First-principles data

r²SCAN predicts that iron on a rhodium site at an antiphase domain boundary lying on (110) in RhAl in No. 221 (with a shift of 1/2[1-11], after sliding sideways from the ideal structure) has a Q_Bader(Fe), site nearest the fault plane of -0.58 e, a nearest-neighbour distance of Fe at the site closest to the fault plane of 2.57 Å, an iron Bader net charge away from the fault (bulk-like site) of -1.49 e, a nearest-neighbor distance of Fe far from the fault of 2.522 Å and a relaxation volume at a bulk-like site far from the fault plane of -3.3 Å³.
r²SCAN predicts that interstitial Fe (Fe_i) diffusion in W2N in No. 141 has a Bader atomic charge of iron in the transition-state configuration of -0.03 e, a local magnetic moment on Fe in the transition state of 0 Bohr magnetons, a V_rel (saddle point) of 17.0 Å³, a d_min(Fe-N) at the TS of 2.01 Å and a d_min(Fe-W) at the TS of 2.12 Å.